First-principles data

According to CCSD(T)//ωB97X-D3(BJ), the fragmentation of gaseous AlCl₂(OH) into AlCl₂ and OH⁻ upon electron capture (remark: not checked against measurements) has an Eth (thermochemical, 0 K) of 3.70 eV.